First-principles data

## uranium trisilicide (Pm3̄m), Zr incorporated on the U sublattice, on 1 of 8 sublattice sites
HSE06 results
substitution energy: 0.61 eV

## Zn₂SnGeAs₄ (I4̄), Si incorporated on the Sn sublattice, on 1 of 5 sublattice sites
PBEsol results
substitution energy: -0.06 eV

## Cd₃SSeTe (P6₃mc), Br incorporated on the S sublattice, on 1 of 6 sublattice sites
HSE06 results
substitution energy: 0.72 eV

## rubidium potassium gold phosphide RbKAuP (Ama2), As incorporated on the P sublattice, on 1 of 8 sublattice sites
r²SCAN results
substitution energy: -0.12 eV

## Y3Zn2Ga4 (C2/m), Cd substituting for Ga (next to 2 Ga and 1 Zn), 1 in 12
PBEsol results
substitution energy: 0.77 eV

## InAl3PAs3 (Pmm2), Mg substituting for Al (site 3 of 3), 1 in 12
HSE06 results
remark: doubtful: it includes the strain energy of another functional's geometry
substitution energy: 1.18 eV

## Cs₂PbGeBr₆ (I4/mmm), I incorporated on the Br sublattice, on 1 of 18 sublattice sites
PET-OMat-S (machine-learned potential) results
substitution energy: 0.54 eV

## Pb3O4 (Pbam), In substituting for Pb (site 1 of 2), 1 in 12
MACE-MPA-0 (machine-learned potential) results
remark: doubtful: it relaxed to a cell whose proportions differ from the given one's by over 8%
substitution energy: -1.21 eV

## trirutile nickel tantalate, Sc incorporated on the Ta sublattice, on 1 of 8 sublattice sites
PBEsol results
remark: doubtful: the cell isn't fully relaxed
substitution energy: 1.08 eV

## La₂Pd₂In intermetallic (P4/mbm), Ag incorporated on the Pd sublattice, on 1 of 12 sublattice sites
PET-MAD-S 1.6 (machine-learned potential) results
substitution energy: 1.09 eV

## zirconium niobium nitride ZrNb₂N₃ (P6̄m2), S incorporated on the N sublattice (site 1 of 3), on 1 of 24 sublattice sites
LDA results
remark: doubtful: it includes the strain energy of another functional's geometry
substitution energy: 3.31 eV

## zirconium tritelluride (P2₁/m), Ti incorporated on the Zr sublattice, on 1 of 8 sublattice sites
HSE06+D3(BJ) results
substitution energy: 1.12 eV